At the rVV10+U level, SrMg2NiF8 (P2/m) (spins parallel) shows a net magnetic moment μ of 0.2 Bohr magnetons per atom.
According to HSE, γ-MnS (P63mc) (at 1 GPa) (remark: not the ground state) has a net magnetic moment μ of 2.5 Bohr magnetons per atom.
According to HSE, Mn2Pt10AsP (I4/mmm) (spins ferromagnetic) has a net magnetic moment μ of 0.7 Bohr magnetons per atom.
At the r2SCAN+D3(BJ) level, Cu2RhF6 (R-3) shows a net magnetic moment μ of 0.1 Bohr magnetons per atom.
At the GGA-PBEsol level, Co6Mn5Fe (C2/m) (remark: doubtful) shows a net magnetic moment μ of 0.1 Bohr magnetons per atom.
According to DFT-LDA, HfVF6 (Fm-3m) has a net magnetic moment μ of 0.4 Bohr magnetons per atom.
According to GGA-PBEsol, CaFe2B2 (I4/mmm) has a net magnetic moment μ of 0.0 Bohr magnetons per atom.
At the GGA-PBEsol level, Hf2TiCrN4 (Pmm2) (-1.6% biaxial strain in the (100) plane) (remark: doubtful: the k-mesh, or the interpolation on it, may be too coarse) shows a net magnetic moment μ of 0.2 Bohr magnetons per atom.
At the BEEF-vdW level, Fe3PdNi12 (P4/mmm) (+4.5% shear strain between [001] and [110]) shows a net magnetic moment μ of 1.0 Bohr magnetons per atom.
At the HSE level, BaRhSO6 (P312) (sheared by +0.75% between the [0001] and [11-20] axes) shows a net magnetic moment μ of 0.1 Bohr magnetons per atom.
According to optB88-vdW, CsRbIrCl4Br2 (I-4m2) (ε_biax = +3.6% in the (001) plane, all other strains zero) (remark: doubtful: the smearing may have much effect on the result) has a net magnetic moment μ of 0.0 Bohr magnetons per atom.
According to GGA-PBEsol, CoPd4In3 (P2/m) ((001) in-plane biaxial strain of +1.6%) has a net magnetic moment μ of 0.0 Bohr magnetons per atom.